Calculations on the gas-phase reaction AlCl(NMe2)2 → AlCl(NMe2) + NMe2 with r2SCAN-D4//PBE0-D3(BJ) (remark: not checked against measurements) yield a bond dissociation enthalpy at 298 K of 347.4 kJ/mol.
Calculations on the gas-phase reaction AlCl2(iPr-amd) → AlCl2 + iPr-amd (iPr-amd: N,N'-diisopropylacetamidinato) with PBE0-D3(BJ) (remark: not checked against measurements) yield a bond dissociation enthalpy at 298 K of 512.6 kJ/mol and a reaction entropy at 298 K and 1 bar of 201 J/(mol K).
Calculations on the gas-phase reaction Zr(vinyl)(OMe)3 → Zr(OMe)3 + vinyl with CCSD(T)//PBE0-D3(BJ) (remark: not checked against measurements) yield a bond dissociation enthalpy at 298 K of 332.0 kJ/mol.
With r2SCAN-D4//PBE0-D3(BJ), we obtain for the gas-phase reaction TaF4(NEtMe) → TaF4 + NEtMe (remark: not checked against measurements) a bond dissociation enthalpy at 298 K of 341.6 kJ/mol.
Calculations on the gas-phase reaction Sr(acnac)2 → Sr(acnac) + acnac (acnac: 4-methylamino-3-penten-2-onato) with r2SCAN-D4//PBE0-D3(BJ) (remark: not checked against measurements) yield a bond dissociation enthalpy at 298 K of 421.8 kJ/mol.
With CCSD(T)//PBE0-D3(BJ), we obtain for the gas-phase reaction Si(NCO)(OMe)3 → Si(OMe)3 + NCO (remark: not checked against measurements) a bond dissociation enthalpy at 298 K of 536.8 kJ/mol.
Calculations on the gas-phase reaction SiH3(iPr-amd) → SiH3 + iPr-amd (iPr-amd: N,N'-diisopropylacetamidinato) with PBE0-D3(BJ) (remark: not checked against measurements) yield a bond dissociation enthalpy at 298 K of 365.1 kJ/mol and a reaction entropy at 298 K and 1 bar of 184 J/(mol K).
With ωB97M-V//PBE0-D3(BJ), we obtain for the gas-phase reaction Cr(iPr-amd)3 → Cr(iPr-amd)2 + iPr-amd (iPr-amd: N,N'-diisopropylacetamidinato) (remark: not checked against measurements) a bond dissociation enthalpy at 298 K of 303.6 kJ/mol, a Gibbs energy of reaction at 298 K and 1 bar of 227 kJ/mol, a Gibbs energy of reaction at 500 K and 1 bar of 175 kJ/mol and a Gibbs energy of reaction at 700 K and 1 bar of 125 kJ/mol.
Calculations on the gas-phase reaction GaH2F → GaH2 + F with CCSD(T)//PBE0-D3(BJ) (remark: not checked against measurements) yield a bond dissociation enthalpy at 298 K of 555.6 kJ/mol.
Calculations on the gas-phase reaction SiMe3(CF3) → SiMe2(CF3) + Me with ωB97M(2)//PBE0-D3(BJ) yield a bond dissociation enthalpy at 298 K of 399.6 kJ/mol.
Calculations on the gas-phase reaction ZnCl(iPr-amd) → ZnCl + iPr-amd (iPr-amd: N,N'-diisopropylacetamidinato) with ωB97M-V//PBE0-D3(BJ) (remark: not checked against measurements; unsure, as CCSD(T) disagrees) yield a bond dissociation enthalpy at 298 K of 367.7 kJ/mol, a Gibbs energy of reaction at 298 K and 1 bar of 316 kJ/mol, a Gibbs energy of reaction at 500 K and 1 bar of 279 kJ/mol and a Gibbs energy of reaction at 700 K and 1 bar of 241 kJ/mol.
With ωB97M(2)//PBE0-D3(BJ), we obtain for the gas-phase reaction NiCp(allyl) → Ni(allyl) + Cp (remark: not checked against measurements; far from the other functionals) a bond dissociation enthalpy at 298 K of 485.5 kJ/mol.
With ωB97M-V//PBE0-D3(BJ), we obtain for the gas-phase reaction Mo(CO)5(N2) → Mo(CO)5 + N2 (remark: this method missed its lab check) a bond dissociation enthalpy at 298 K of 76.2 kJ/mol, a Gibbs energy of reaction at 298 K and 1 bar of 33 kJ/mol, a Gibbs energy of reaction at 500 K and 1 bar of 3 kJ/mol and a Gibbs energy of reaction at 700 K and 1 bar of -27 kJ/mol.
Calculations on the gas-phase reaction InH2(OMe) → InH(OMe) + H with PBE0-D3(BJ) (remark: not checked against measurements) yield a bond dissociation enthalpy at 298 K of 278.8 kJ/mol and a reaction entropy at 298 K and 1 bar of 128 J/(mol K).
Calculations on the gas-phase reaction PbF → Pb + F with ωB97M(2)//PBE0-D3(BJ) (remark: spin-orbit coupling is treated only roughly) yield a bond dissociation enthalpy at 298 K of 389.5 kJ/mol.
With r2SCAN-D4//PBE0-D3(BJ), we obtain for the gas-phase reaction HfCl4(CO) → HfCl4 + CO (remark: not checked against measurements) a bond dissociation enthalpy at 298 K of 26.1 kJ/mol.
Calculations on the gas-phase reaction CoCp(CO)(SMe2) → CoCp(SMe2) + CO with ωB97M(2)//PBE0-D3(BJ) (remark: this method missed its lab check; far from the other functionals; a ground state's spin is unsure) yield a bond dissociation enthalpy at 298 K of 293.2 kJ/mol.
With PBE0-D3(BJ), we obtain for the gas-phase reaction CoCp(CO)(PEt3) → CoCp(CO) + PEt3 (remark: this method missed its lab check) a bond dissociation enthalpy at 298 K of 140.4 kJ/mol and a reaction entropy at 298 K and 1 bar of 209 J/(mol K).
Calculations on the gas-phase reaction GeCl2(OH)2 → GeCl2(OH) + OH with CCSD(T)//PBE0-D3(BJ) (remark: not checked against measurements) yield a bond dissociation enthalpy at 298 K of 425.6 kJ/mol.
With PBE0-D3(BJ), we obtain for the gas-phase reaction TiCp2(OiPr)2 → TiCp2(OiPr) + OiPr (remark: not checked against measurements) a bond dissociation enthalpy at 298 K of 262.3 kJ/mol and a reaction entropy at 298 K and 1 bar of 213 J/(mol K).
Calculations on the gas-phase reaction LaCl2(NEtMe) → LaCl2 + NEtMe with r2SCAN-D4//PBE0-D3(BJ) (remark: not checked against measurements) yield a bond dissociation enthalpy at 298 K of 347.3 kJ/mol.
Calculations on the gas-phase reaction Be(OH)2 → Be(OH) + OH with r2SCAN-D4//PBE0-D3(BJ) (remark: not checked against measurements) yield a bond dissociation enthalpy at 298 K of 552.6 kJ/mol.
With PBE0-D3(BJ), we obtain for the gas-phase reaction ReBr2 → ReBr + Br (remark: a ground state's spin is unsure) a bond dissociation enthalpy at 298 K of 421.4 kJ/mol and a reaction entropy at 298 K and 1 bar of 127 J/(mol K).
Calculations on the gas-phase reaction V(NtBu)Br3 → V(NtBu)Br2 + Br with ωB97M-V//PBE0-D3(BJ) (remark: unsure, as CCSD(T) disagrees) yield a bond dissociation enthalpy at 298 K of 243.7 kJ/mol, a Gibbs energy of reaction at 298 K and 1 bar of 195 kJ/mol, a Gibbs energy of reaction at 500 K and 1 bar of 160 kJ/mol and a Gibbs energy of reaction at 700 K and 1 bar of 126 kJ/mol.
With CCSD(T)//PBE0-D3(BJ), we obtain for the gas-phase reaction Zr(OMe)3(SH) → Zr(OMe)3 + SH (remark: not checked against measurements) a bond dissociation enthalpy at 298 K of 376.9 kJ/mol.
With ωB97M(2)//PBE0-D3(BJ), we obtain for the gas-phase reaction WCl5(NCMe) → WCl5 + MeCN (NCMe: acetonitrile) (remark: this method missed its lab check; spin-orbit coupling is treated only roughly) a bond dissociation enthalpy at 298 K of 79.2 kJ/mol.
Calculations on the gas-phase reaction MnCp(C2H4)(CO)2 → MnCp(CO)2 + C2H4 with CCSD(T)//PBE0-D3(BJ) (remark: a ground state's spin is unsure) yield a bond dissociation enthalpy at 298 K of 158.1 kJ/mol.
Calculations on the gas-phase reaction ZnMe2(NHMe2) → ZnMe2 + HNMe2 with CCSD(T)//PBE0-D3(BJ) (remark: not checked against measurements) yield a bond dissociation enthalpy at 298 K of 45.2 kJ/mol.
With PBE0-D3(BJ), we obtain for the gas-phase reaction SiMe2F2 → SiMeF2 + Me a bond dissociation enthalpy at 298 K of 396.1 kJ/mol and a reaction entropy at 298 K and 1 bar of 169 J/(mol K).
Calculations on the gas-phase reaction ZrCl3(NEt2) → ZrCl2(NEt2) + Cl with PBE0-D3(BJ) (remark: not checked against measurements) yield a bond dissociation enthalpy at 298 K of 485.4 kJ/mol and a reaction entropy at 298 K and 1 bar of 141 J/(mol K).
With CCSD(T)//PBE0-D3(BJ), we obtain for the gas-phase reaction SiF3(StBu) → SiF3 + StBu (remark: not checked against measurements) a bond dissociation enthalpy at 298 K of 393.3 kJ/mol.
Calculations on the gas-phase reaction BMe2(OCH2CF3) → BMe2 + OCH2CF3 with PBE0-D3(BJ) (remark: not checked against measurements) yield a bond dissociation enthalpy at 298 K of 551.0 kJ/mol and a reaction entropy at 298 K and 1 bar of 196 J/(mol K).